Simulation summary

- Hf4TaN5 (I4/m): r2SCAN cell volume per atom 11.4 Å^3/atom
- V2GaAl20 (Fd-3m), compare: mixture: RPBE V_0 (RPBE) 16.91 Å^3/atom, RPBE formation energy -0.091 eV per atom
- PdHf24Ti7O64 (Cm): r2SCAN total magnetic moment per atom 0.00 μ_B/atom
- ZrBr2 (P-1), (3-10) surface: r2SCAN+rVV10 surface energy σ 0.21 J/m2
- Mg3CdS4 (Pm-3m): r2SCAN+rVV10 ρ 3.58 g/cm^3, signed distance to the hull of all other phases (positive above) 36 meV per atom, cohesive energy 3.81 eV per atom
- Mg3HgS4 (P-43m), (210) face: r2SCAN surface energy σ 0.77 J/m2
- HfZrNi2 (Amm2): r2SCAN spin polarization of the current (negative for minority spin) 0.00 %, minimum plasma frequency over all directions 3.38 eV, maximum plasma frequency over all directions 4.19 eV, product of bulk resistivity and electron mean free path 15.7 10⁻¹⁶ Ω m², resistivity times electron mean free path along the axis where the product is smallest 12.3 10⁻¹⁶ Ω m², resistivity–mean free path product along the least favorable axis 19.4 10⁻¹⁶ Ω m²
- UReB4 (Pbam): r2SCAN shear modulus 216 GPa, Young modulus 504 GPa
- Ba5Sr3Ca8Si8 (Pm): HSE06 theoretical minimum direct band gap 0.68 eV, theoretical SOC-corrected band gap 0.68 eV
- calcite-type scandium orthoborate, Be dopant on a B site (Be_B): derived from HSE06, and from the study of a defect (r2SCAN, against HSE06's band edges, with one trapped carrier's self-interaction removed) energy separation between the dopant's acceptor level and the closer band edge 1.42 eV
- Be13C5N2 (Amm2): r2SCAN ρ 2.42 g/cm^3, signed distance to the hull of all other phases (positive above) 46 meV per atom, cohesive energy 5.31 eV per atom
- strontium zincate (Pnma): DD-r2SCANH with spin-orbit coupling DD-r²SCANH direct–fundamental gap difference E_g,dir − E_g 0.00 eV
- Ba6SrCuSn8O24 (Cmcm): r2SCANh ΔH_f -2.30 eV per atom
- TiIrGa5 (P4/mmm): r2SCAN compression modulus 123 GPa
- B3 beryllium telluride, (110) face, sites: 1: the study of adsorption in the RPA (on RPBE's orbitals and r2SCAN+rVV10's structures) CO adsorption energy (RPA) -0.47 eV
- holmium orthotantalate (C2/c): GW (G₀W₀@r2SCAN) (remark: 4f levels left out) theoretical band gap 6.38 eV
- SrCaN (F-43m): vdW-DF-cx total magnetic moment per atom 0.00 μ_B/atom
- Pd4Ag3Hg (C2/m), (110) face, sites: 1: RPA, on RPBE's structures oxygen adsorption energy in the random phase approximation 1.53 eV, OH adsorption energy (RPA) 0.50 eV, RPA adsorption energy of O relative to that of OH 1.02 eV
- (H3O)3Cd3(HCl)3I6ClF2 (Cm): r2SCAN shear modulus 5 GPa, Young modulus 14 GPa
- Sc4ZrN5 (I4/mmm), (001) face: PBEsol E_vac − E_F 2.91 eV
- lanthanum nickel borocarbide (I4/mmm), (213) face, ISPIN = 1: r2SCAN E_vac − E_F 3.20 eV
- Ag2CdSi2P4 (I-4): r2SCAN+rVV10 ρ 4.61 g/cm^3, signed distance to the hull of all other phases (positive above) 181 meV per atom, cohesive energy 3.50 eV per atom
- NaCa2NTe (Imma): HSE06+D3 cell volume per atom 21.2 Å^3/atom
- La2SbTe (P4/mmm): r2SCAN+rVV10 cell volume per atom 34.2 Å^3/atom
- FeCoSi2 (P21), (201) surface: r2SCAN E_vac − E_F 4.90 eV
- Bi12SnO19 (R3): r2SCAN+rVV10 ΔH_f -1.35 eV per atom
- Cs2TeO4 (Pnma): r2SCAN r2SCAN electronic dielectric constant 2.74
- SrCa2N2 (C2/m), (401) face: r2SCAN (remark: may be polar) surface energy σ 0.87 J/m2
- Ca2SnTe3 (I4/mmm): r2SCAN ρ 4.93 g/cm^3, signed distance to the hull of all other phases (positive above) 15 meV per atom, cohesive energy 3.73 eV per atom
- Ca4ZrN4 (I4/m): r2SCANh cell volume per atom 17.4 Å^3/atom
- Zr5Pb2B8 (P3m1): r2SCAN total magnetic moment per atom 0.00 μ_B/atom
- PaVO5 (P21/c), (011) surface: r2SCAN ionization energy 8.02 eV